Calculated properties

Rb3Th2PuSe6 (space group C2/m)
functional: r2SCAN+rVV10
nearest neighbours (Th–Se): 2.96 Å
nearest neighbours (Pu–Se): 3.00 Å
nearest neighbours (Rb–Se): 3.38 Å

HfCu4Zn4 (space group I4/mmm)
functional: r2SCAN meta-GGA
states at the Fermi level: 0.31 per eV per atom

C14H22O4 (space group P2_1)
functional: r2SCAN+rVV10 shifted to the HSE06 gap
refractive index at long wavelengths: 1.60
electronic permittivity: 2.57
refractive index at 589 nm: 1.62
birefringence at long wavelengths: 0.019
birefringence at 589 nm: 0.020
Abbe number: 77

Y6Sb2As3Te (space group C2/m)
functional: r2SCAN+rVV10
mean Bader basin volume (Y): 16.2 Å³
mean Bader basin volume (Sb): 40.5 Å³
mean Bader basin volume (As): 34.6 Å³
mean Bader basin volume (Te): 39.5 Å³

NbPd5P (space group P4/mmm)
functional: r2SCAN meta-GGA
site moments (Nb): 0.19 μB

YPt4Ga (space group Cmcm)
functional: r2SCAN meta-GGA
nearest neighbours (Pt–Ga): 2.42 Å
nearest neighbours (Pt–Pt): 2.76 Å
nearest neighbours (Y–Pt): 2.80 Å

SrAl12 (space group I4/mmm)
functional: r2SCAN meta-GGA
interband ε2 (0.5 eV): 187
interband ε2 (0.75 eV): 118
interband ε2 (1 eV): 84
interband ε2 (1.25 eV): 75
interband ε2 (1.5 eV): 53
interband ε2 (2 eV): 29

C13H9Fe2NO6S (space group P-1)
functional: r2SCAN with spin–orbit coupling
valence spin splitting: 0.00 meV
valence spin splitting coefficient α: 0.00 eV Å
conduction spin splitting: 0.00 meV
conduction spin splitting coefficient α: 0.00 eV Å